orthorhombic La6N3S4Br (Pnma, #62); r2SCAN; average partial charge on lanthanum by Bader partitioning 1.88 e; average partial charge on nitrogen by Bader partitioning -1.70 e; average partial charge on sulfur by Bader partitioning -1.35 e; average partial charge on bromine by Bader partitioning -0.76 e
Zr3Rh2Ag (P4/mmm); r2SCAN; CIELAB lightness L* 76; a* (CIELAB colour) 9; CIELAB yellow-blue coordinate b* 22; chroma C* 23